Calculated properties

A (100)-oriented surface of TiPtSi$_{2}$ (space group Pmn2$_{1}$, No. 31) (5.3 Å film) was studied in DFT-PBE, where its surface energy equals 1.69 J/m².

A (001)-oriented surface of NaSb (space group P2$_{1}$/c, No. 14) (5.5 Å film) was studied in DFT (LDA) (remark: doubtful: it includes the strain energy of another functional's geometry), where its surface energy equals 0.30 J/m².